Calculated properties

Task: estimate the DFT-HSE06 result for Ag₂HgSnS₂Se₂ in C2, No. 5.
Answer: hole effective mass mh* harmonically averaged over directions 0.263 m0

Task: estimate the DFT (LDA) result for YHfZn₂ in P4/mmm, No. 123.
Answer: ΔHf -0.27 eV atom⁻¹

Q: What does DSH give for ordered Mg₀.₇₅Zn₀.₂₅O in P6̄m2, No. 187 (biaxially strained by -0.75% in the (0001) plane)?
A: The calculated energy gap is 5.88 eV.

Q: What does N12 give for Ba2N2Br in C2/c (-1.6% uniaxial strain along [100])?
A: The density of electronic states g(E) within roughly 0.2 eV on either side of the Fermi level is 0.483 states/eV per atom.

Task: estimate the r²SCAN+D3(BJ) result for MgCu2SiS2TeSe in P1 (remark: doubtful: it includes the strain energy of another functional's geometry).
Answer: energy relative to the composition-weighted average of MgCu₂SiS₂Se₂ and MgCu₂SiS₂Te₂ in their C2 forms 6.717 meV atom⁻¹

Q: What does HSE06+D3 give for Li₂SnI₆ in R3̄, No. 148?
A: The calculated direct band gap is 2.014 eV.

Q: What does DFT-r2SCAN give for Al₃BN₂Sb₂ in P3m1, No. 156?
A: The density is 4.521 g/cm³, the mean nearest-neighbour (NN) spacing is 1.963 angstrom, the lattice parameter a is 3.232 angstrom, the cell parameter along the c axis is 14.75 angstrom and the mean first-shell distance ⟨R⟩ for the Sb site is 2.719 angstrom.

Task: estimate the DFT-HSE06 result for ordered MgSe₀.₄Te₀.₆ in I4̄m2, No. 119 (remark: doubtful).
Answer: hole effective mass mh* harmonically averaged over directions 0.554 m0